DFT results

Crystal & Space group & Case & Method & Remark & net spin moment [μB per atom] & experiment \\
\hline
IrAgCoCu & P3m1 & on the lattice of IrRhCoCu & PBEsol & - & 0.50 & - \\
RbIrBiO$_{6}$ & P312, #149 & - & SCAN & - & 0.00 & - \\
TiTa$_{2}$MoO$_{6}$ & R3, #146 & - & LDA & - & 0.00 & - \\
Co$_{3}$Pt$_{2}$ & P$\bar{3}$m1, #164 & +1.5% biaxial strain in the (0001) plane, other dimensions held & WC & - & 1.10 & - \\
Zr$_{2}$OsCo & R$\bar{3}$m, #166 & - & r2SCAN & not the ground state & 0.00 & - \\
RuCo$_{6}$Ni & P4/mmm, #123 & - & SOGGA & - & 1.01 & - \\
Mg$_{2}$GdPd & I4/mmm, #139 & - & r2SCAN & - & 0.00 & - \\
MnPtS2 & R-3m & spins ferromagnetic & PBEsol & - & 0.47 & - \\
PbCoF$_{4}$ & C2/m, #12 & - & r2SCAN & - & 0.50 & - \\
Co$_{3}$Zn & R$\bar{3}$m, #166 & - & PBEsol & - & 1.10 & - \\
RuPtAgAl & F$\bar{4}$3m, #216 & - & PBEsol & - & 0.18 & - \\
MnRh$_{5}$Ag$_{2}$ & I4/mmm, #139 & - & r2SCAN & not the ground state & 0.35 & - \\
GdCuO$_{2}$ & R$\bar{3}$m, #166 & - & HSE06 & - & 1.75 & - \\
CoAu$_{4}$Mg$_{3}$ & I4/mmm, #139 & - & LDA (VWN) & - & 0.20 & - \\
NiRuF6 & P312 & -3% uniaxial strain along [1-100] & AM05 & - & 0.50 & - \\
Ce2Se2BrCl & P-4m2 & - & LDA & - & 0.32 & - \\
CaCrH$_{6}$ & R$\bar{3}$, #148 & - & LDA & - & 0.32 & - \\
EuMg2Au2 & I4/mmm & - & r2SCAN & - & 1.45 & - \\
HgCoC$_{4}$N$_{4}$Se$_{4}$ & I$\bar{4}$, #82 & - & TPSS & - & 0.21 & - \\
Sr$_{2}$RuRhO$_{6}$ & R$\bar{3}$, #148 & - & optB88-vdW & - & 0.29 & - \\
SrRuO$_{3}$ & Imma, #74 & - & PBEsol & - & 0.36 & SrRuO3 (Pnma): saturation moment per atom = 0.32 μB \\
Ba$_{2}$NiF$_{6}$ & I4/mmm, #139 & - & PBEsol & - & 0.22 & - \\
Na2OsCl6 & R-3 & -1.5% biaxial strain in the (0001) plane, other dimensions held & rVV10 & - & 0.22 & - \\
Ru$_{4}$Co$_{2}$PdNi & Amm2, #38 & - & PBEsol & - & 0.38 & - \\
FePtO$_{4}$ & Imm2, #44 & - & PBEsol & - & 0.00 & - \\
CoFe & Cmme, #67 & - & r2SCAN & - & 2.27 & CoFe (ordered CsCl type, Pm-3m): saturation moment per atom = 2.5 μB (298 K, atomically ordered, approximate value) \\
TiCr2AlC2 & P63/mmc & - & HSE06 & - & 0.79 & - \\
Mg$_{2}$VO$_{3}$ & Immm, #71 & - & TASK & - & 0.00 & - \\
CoNiPt$_{2}$ & P$\bar{6}$m2, #187 & on the lattice of CoNiCu2 & HSE06 & - & 0.80 & - \\
AmOBr & - & atomically thin sheet, +2.25% biaxial strain in its plane & HSE06 & - & 2.00 & - \\
TiFe$_{3}$Al$_{2}$ & P4/mmm, #123 & - & PBEsol+SOC & - & 0.22 & - \\
Nb$_{2}$VSe$_{4}$Te$_{2}$ & P3m1, #156 & - & vdW-DF & - & 0.10 & - \\